Within LDA, a tellurium-for-antimony substitution (site 1 of 7) in In₂Ga₅Sb₇ [Cm, no. 8] (7.14% Te) is found to have a computed energy gap between occupied and unoccupied states of 0.000 eV. A neutral niobium vacancy (site 1 of 2) in Nb₃CN₂ [R32, no. 155] (48-atom cell) was studied in r²SCAN+rVV10, where its electronic density of states near the Fermi level (within about 0.4 eV) equals 0.355 states/eV per atom. An aluminum-for-tin substitution (12-fold site) in ZrTi₆Sn₄ [C2/m, no. 12] (1 in 12) was studied in HSE06, where its electronic density of states near the Fermi level (within about 0.4 eV) equals 0.704 states/eV per atom. CsRb₂TcO₄ [I-42m, no. 121] was studied in vdW-DF2 (remark: doubtful: it includes the strain energy of another functional's geometry), where its heat of formation equals -1.91 eV/atom. Within HSEsol, Ni3Ge [P63/mmc] is found to have an electronic density of states near the Fermi level (within about 0.4 eV) of 0.412 states/eV per atom. Neutral antisite rhodium on the vanadium sublattice in V₂RhC [P6₃/mmc, no. 194] (32-atom cell) was studied in r2SCAN, where its average displacement of first-nearest-neighbor atoms away from the defect site equals 0.081 Å and its largest atomic shift in the host crystal equals 0.082 Å. A vanadium-for-chromium substitution (site 2 of 2) in TiCrN₂ [P-3m1, no. 164] (1 in 12) was studied in MACE-MPA-0 (machine-learned potential) (remark: not the ground state), where its energy of substitution equals -1.21 eV. Al substituting for Ga (site 1 of 2) in BaGa4O7 [Pmn21] (1 in 16) was studied in r2SCAN (remark: doubtful: the cell isn't fully relaxed), where its energy of substitution equals -3.03 eV. A (10-10) film of BaGa5 (about 8 Å thick, with Pt for the outermost Ga) was studied in r2SCAN (remark: doubtful), where its electronic density of states near the Fermi level (within about 0.2 eV) equals 0.429 states/eV per atom. Within vdW-DF2, Mn3Co4Al [I4/mmm] is found to have an electronic density of states near the Fermi level (within about 0.4 eV) of 0.687 states/eV per atom, a spin polarization near E_F of 74.56 % and a highest spin moment of any atom of 2.847 μ_B. A (101)-oriented surface of Ba₂Ag₆As₅ [I4/mmm, no. 139] (8.9 Å film) was studied in SevenNet-l3i5 (machine-learned potential), where its surface energy per unit area equals 0.46 J m⁻². Within rMS-RPBEl, Sc₃Sn [Pm-3m, no. 221] is found to have a computed band-gap energy of 0.00 eV.